r2SCAN+rVV10 gives one N atom on free-standing graphene with a six-atom hole (one ring) whose 6 rim atoms are replaced by N (remark: barely checked against measurements) an E<sub>bind</sub> at the global-minimum site (free-atom reference, bound states positive) of 1.99 eV, an energy relative to ½ N2 (at its deepest site) of 2.79 eV and an energy relative to an adatom on the pristine sheet (at its deepest site) of -1.53 eV.
rev-vdW-DF2 on r2SCAN+rVV10 geometries gives one Sn atom on free-standing pristine graphene (remark: the same calculation in r2SCAN+rVV10 missed its lab check) a binding strength at the deepest site, measured from the isolated atom (positive if bound) of 0.47 eV and an E<sub>TS</sub> − E<sub>free</sub> atom for penetration through the sheet of 10.05 eV.
rev-vdW-DF2 on r2SCAN+rVV10 geometries gives one Re atom on a free-standing graphene membrane with a F-terminated nanopore made by removing one six-membered ring, with 6 rim atoms bearing one F each (remark: the same calculation in r2SCAN+rVV10 missed its lab check; a second code binds it more weakly; a lower state that displaces an atom of the sheet isn't counted) a binding strength at the deepest site, measured from the isolated atom (positive if bound) of 0.57 eV.
r2SCAN+rVV10 predicts that Co adatom on a free-standing 1H-WS<sub>2</sub> monolayer with two neighbouring V_S2 column vacancies, top and bottom S missing in each (remark: this method missed its lab check) has a binding strength at the deepest site, measured from the isolated atom (positive if bound) of 3.89 eV, an E<sub>TS</sub> − E<sub>free</sub> atom for penetration through the sheet of -1.95 eV, a most favorable site energy measured from bulk cobalt of 1.00 eV, a saddle-point energy for Co permeation through the sheet, relative to bulk Co of 2.94 eV, an energy at the most stable site relative to an adatom on the pristine sheet of -1.75 eV and a saddle-point energy for permeation through the sheet, relative to an adatom on the pristine sheet of 0.19 eV.
RPBE on r2SCAN+rVV10 geometries gives Mo adatom on free-standing 1H-WSe<sub>2</sub> monolayer with a WSe_3 vacancy cut from the upper face, one W removed with three of its Se neighbours (remark: the same calculation in r2SCAN+rVV10 missed its lab check) a binding strength at the deepest site, measured from the isolated atom (positive if bound) of 6.61 eV, an E<sub>TS</sub> − E<sub>free</sub> atom for penetration through the sheet of -5.16 eV, an energy at the most stable site relative to an adatom on the pristine sheet of -6.36 eV and a saddle-point energy for permeation through the sheet, relative to an adatom on the pristine sheet of -4.91 eV.
r2SCAN+rVV10 gives Ca adatom on a free-standing h-BN monolayer with a 21.8° 5-7 grain boundary with N-N bonds (remark: this method missed its lab check) a binding strength at the deepest site, measured from the isolated atom (positive if bound) of 2.37 eV, an E<sub>TS</sub> − E<sub>free</sub> atom for penetration through the sheet of 1.79 eV, a most favorable site energy measured from bulk calcium of -0.13 eV, a saddle-point energy for Ca permeation through the sheet, relative to bulk Ca of 4.02 eV, an energy at the most stable site relative to an adatom on the pristine sheet of -2.18 eV and a saddle-point energy for permeation through the sheet, relative to an adatom on the pristine sheet of 1.98 eV.
rev-vdW-DF2 on r2SCAN+rVV10 geometries predicts that one Nb atom on suspended single-layer 1H-WSe<sub>2</sub> with two vertically aligned Se vacancies, one per face (remark: the same calculation in r2SCAN+rVV10 missed its lab check) has a binding strength at the deepest site, measured from the isolated atom (positive if bound) of 5.44 eV, an E<sub>TS</sub> − E<sub>free</sub> atom for penetration through the sheet of -3.26 eV, an energy at the most stable site relative to an adatom on the pristine sheet of -3.46 eV and a saddle-point energy for permeation through the sheet, relative to an adatom on the pristine sheet of -1.28 eV.
r2SCAN+rVV10 predicts that a free-standing h-BN monolayer with one N vacancy and one S atom on its surface (the relaxed defect's two sides differ, and one is called the upper) (remark: barely checked against measurements) has an E<sub>bind</sub> at the global-minimum site (free-atom reference, bound states positive) of 6.01 eV and an energy relative to an adatom on the pristine sheet (at its deepest site) of -5.27 eV.
r2SCAN meta-GGA predicts that the Al-H pair (Al on Ir's site and interstitial H) in Ir (Fm-3m) (108-site supercell, 3.31 Å apart, sharing 3 host neighbours, H beside 6 Ir) (remark: not checked against measurements) has a pair binding energy (positive when binding is favorable) of 0.064 eV.
r2SCAN+rVV10 gives K adatom on suspended graphene with a 5-7 tilt grain boundary (misorientation angle 21.8°) (remark: this method missed its lab check) a binding strength at the deepest site, measured from the isolated atom (positive if bound) of 1.93 eV, an E<sub>TS</sub> − E<sub>free</sub> atom for penetration through the sheet of 11.83 eV, a most favorable site energy measured from bulk potassium of -1.01 eV, a saddle-point energy for K permeation through the sheet, relative to bulk K of 12.75 eV, an energy at the most stable site relative to an adatom on the pristine sheet of -0.47 eV and a saddle-point energy for permeation through the sheet, relative to an adatom on the pristine sheet of 13.29 eV.
r2SCAN+rVV10 predicts that one Au atom on a free-standing graphene membrane with a F-terminated nanopore made by removing one six-membered ring, with 6 rim atoms bearing one F each (remark: this method missed its lab check; a lower state that displaces an atom of the sheet isn't counted) has a binding strength at the deepest site, measured from the isolated atom (positive if bound) of 0.58 eV, a most favorable site energy measured from bulk gold of 3.24 eV and an energy at the most stable site relative to an adatom on the pristine sheet of -0.07 eV.
PBEsol on rescaled r2SCAN geometries predicts that the Cu_Al–S_Al pair (with S off-center) in Al (No. 225) (3.86 Å pair in a 108-site cell, parent sites 3.99 Å apart, 2 host atoms common to both first shells, S–Al coordination number 3) (remark: the same calculation in r2SCAN missed its lab check on indium's pairs in Cu and Ag; takes r2SCAN's k-mesh correction, which is too large for this functional; may include binding to the vacancy beside S; may not be converged with the k-mesh) has a pair binding energy (positive when binding is favorable) of 0.034 eV.
HSE06+rVV10 on r2SCAN+rVV10 geometries gives one zinc atom on an unsupported 1T-SnS<sub>2</sub> monolayer with two sulfur vacancies, one on each side, at the closest possible distance (remark: the same calculation in r2SCAN+rVV10 missed its lab check) a binding strength at the deepest site, measured from the isolated atom (positive if bound) of 1.01 eV, an E<sub>TS</sub> − E<sub>free</sub> atom for penetration through the sheet of -0.49 eV, an energy at the most stable site relative to an adatom on the pristine sheet of 0.00 eV and a saddle-point energy for permeation through the sheet, relative to an adatom on the pristine sheet of 0.52 eV.
HSE06+rVV10 on r2SCAN+rVV10 geometries predicts that one Rh atom on free-standing graphene with a single C vacancy (remark: the same calculation in r2SCAN+rVV10 missed its lab check) has a binding strength at the deepest site, measured from the isolated atom (positive if bound) of 7.94 eV, an E<sub>TS</sub> − E<sub>free</sub> atom for penetration through the sheet of -3.94 eV, an energy at the most stable site relative to an adatom on the pristine sheet of -6.67 eV and a saddle-point energy for permeation through the sheet, relative to an adatom on the pristine sheet of -2.67 eV.
rev-vdW-DF2 on r2SCAN+rVV10 geometries predicts that lone rhodium atom on a free-standing one-layer GaSe membrane with one missing Se atom in the top face (remark: the same calculation in r2SCAN+rVV10 missed its lab check) has a binding strength at the deepest site, measured from the isolated atom (positive if bound) of 6.68 eV, an E<sub>TS</sub> − E<sub>free</sub> atom for penetration through the sheet of -3.09 eV, an energy at the most stable site relative to an adatom on the pristine sheet of -3.57 eV and a saddle-point energy for permeation through the sheet, relative to an adatom on the pristine sheet of 0.02 eV.
r2SCAN+rVV10 gives one Mn atom on a free-standing octahedral (1T) ZrS<sub>2</sub> monolayer missing one S atom from its upper face (remark: this method missed its lab check; a site away from the opening is lower) a binding strength at the deepest site, measured from the isolated atom (positive if bound) of 3.03 eV, a most favorable site energy measured from bulk manganese of 0.42 eV and an energy at the most stable site relative to an adatom on the pristine sheet of -0.23 eV.